Simulation summary

| Compound | Symmetry | System | Functional | Remark | Result | observed |
|---|---|---|---|---|---|---|
| KAg2PS4 | I-42m | gap: HSE06, wavelength: 1064, thickness: 500 | r2SCAN with independent particles and HSE06's gap, at 1064 nm | - | refractive index at 1064 nm (for photon energies below the direct gap) 2.33; refractive-index anisotropy Δn at 1064 nm (when below the direct energy gap) 0.139 | - |
| LiTaMoO6 | R3 | - | r2SCAN with independent particles and G0W0's gap | - | ε∞ (IPA) 5.05; Abbe's number 19.9; spread in the absorption edge across light polarizations 0.00 eV; theoretical maximum solar cell efficiency for a film 500 nm thick 0.0 %; absorption coefficient at 285 nm 2.81 per μm | - |
| Ti2SiC MAX phase | - | - | DFT (PBEsol) | - | electron-phonon resistivity at 300 K 14.1 micro-ohm cm | - |
| Sr2PtH4 | I4/mmm | - | r2SCAN's bands fitted to HSE06's (with spin-orbit coupling) | - | HSE06+SOC band gap of the bands used (negative for band overlap) 1.24 eV | - |
| AgSbBr4 | P2/c | - | r2SCAN+rVV10 | - | net magnetization 0.00 μB per atom | - |
| Li7Tl | Fm-3m | - | r2SCAN meta-GGA | - | density ρ 2.72 g/cm3; energy above the convex hull of competing phases 26 meV per atom; cohesion energy 1.76 eV atom⁻¹; electronic DOS g(EF) 0.40 per eV per atom | - |
| Na4H(OH)3 | Cm | - | r2SCAN meta-GGA | - | shear elastic modulus 18.8 GPa; Young's modulus 47.3 GPa | - |
| KRh2P2 | I4/mmm | - | r2SCAN meta-GGA | - | electron-phonon resistivity at 300 K 19.8 micro-ohm cm | - |
| Mg3Cu2Sn3 | Amm2 | - | r2SCAN meta-GGA | - | density ρ 5.58 g/cm3; cohesion energy 2.95 eV atom⁻¹; electronic DOS g(EF) 0.337 per eV per atom | - |
| Ca4PdCd3 | Im-3m | - | DFT (PBEsol) | - | net magnetization 0.00 μB per atom | - |
| BaMgH4 | Cmcm | - | HSE06 hybrid DFT | - | calculated smallest direct gap 3.57 eV | - |
| CaAl2B6 | Pbam | - | r2SCAN meta-GGA | - | V/N 9.6 Å^3/atom | - |
| Ra2Pd | Pa-3 | - | r2SCAN meta-GGA | - | V/N 45.1 Å^3/atom | - |
| Cs2PdI2Cl4 | I4/mmm | - | r2SCAN meta-GGA | - | electron DOS mass 0.901 m₀; lightest principal electron mass 0.089 m₀; electron effective mass in the heaviest direction 3.615 m₀; CB to CB+1 separation ΔE at the CBM k-point 0.83 eV; density of states effective mass of holes mdh 5.292 m₀; effective hole mass mh* along the direction of smallest mass 1.305 m₀ | - |
| ZrNb2 | Fd-3m | - | r2SCAN meta-GGA | - | V/N 20.1 Å^3/atom | - |
| SnWO4 | Pnna | - | HSE06 hybrid DFT | - | calculated smallest direct gap 2.14 eV | SnWO4 (β, cubic, P213): band gap 2.6 eV |
| YbGa | Pm-3m | - | DFT (PBEsol) | - | ρel-ph (T = 300 K, lowest-resistivity direction) 18.24 micro-ohm cm; electrical resistivity anisotropy ratio (max/min) 1.00; resistivity due to phonon scattering at 77 K, calculated with Ziman's formula 3.70 micro-ohm cm; relative temperature coefficient of the electron-phonon resistivity, d(ln ρ)/dT, at 300 K 0.346 % per K; electron momentum relaxation time at 300 K (Drude model) 13.2 fs; PBEsol plasma energy 4.51 eV | - |
| RbVB2O6 | Cc | - | r2SCAN meta-GGA | - | net magnetization 0.00 μB per atom | - |
| NaHg | I4/mmm | - | DFT (PBEsol) | - | density ρ 7.50 g/cm3; electronic DOS g(EF) 0.43 per eV per atom | - |
| LiTcAl2 | Fm-3m | - | r2SCAN meta-GGA | - | density ρ 4.77 g/cm3; energy above the convex hull of competing phases 116 meV per atom; cohesion energy 4.03 eV atom⁻¹; electronic DOS g(EF) 0.37 per eV per atom | - |
| LaPtSb | P6_3mc | - | phonons alone in r2SCAN, at 300 K | - | electron mean free path λ (300 K) 11.7 nm | - |
| PI3 | R-3 | - | r2SCAN+rVV10 | without LO-TO splitting | maximum zone-center phonon frequency (no LO-TO splitting) 298 cm^-1 | - |
| PbNb2CCl2 | P-3m1 | - | r2SCAN+rVV10 | - | formation energy -1.00 eV atom⁻¹ | - |
| K2TlInTe4 | I-42m | - | r2SCAN, of the electrons alone | - | birefringence Δn 0.594; RI 2.872 | - |